r²SCAN run on K2TeO2F4 (I4/m, no. 87) finished: K/G = 2.23, longitudinal wave velocity = 2.94 km/s, speed of sound (transverse waves) = 1.56 km/s, average sound velocity = 1.74 km/s, θ_D = 201 K, minimum phonon thermal conductivity = 0.51 W m⁻¹ K⁻¹
r²SCAN run on Hf4Mn (I4/m) (remark: metallic, and in good metals electrons carry most of the heat) finished: K/G = 2.59, longitudinal wave velocity = 3.74 km/s, speed of sound (transverse waves) = 1.89 km/s, average sound velocity = 2.12 km/s, θ_D = 234 K, minimum phonon thermal conductivity = 0.57 W m⁻¹ K⁻¹
r²SCAN run on VMnFeGe (F-43m, no. 216) finished: K/G = 1.76, longitudinal wave velocity = 7.29 km/s, speed of sound (transverse waves) = 4.14 km/s, average sound velocity = 4.61 km/s, θ_D = 609 K, minimum phonon thermal conductivity = 1.7 W m⁻¹ K⁻¹
r²SCAN run on La2Cr3O12 (Fddd) finished: K/G = 3.15, longitudinal wave velocity = 4.77 km/s, speed of sound (transverse waves) = 2.25 km/s, average sound velocity = 2.53 km/s, θ_D = 301 K, minimum phonon thermal conductivity = 0.82 W m⁻¹ K⁻¹